Simulation summary

monoclinic hafnia (P2$_1$/c, #14), biaxially strained by -2.25% in the (001) plane, cell otherwise fixed / DFT (PBEsol) / energy difference ΔE with respect to the unstrained lattice 21.86 meV/atom / mean in-plane normal stress in the tension-positive convention -13.88 GPa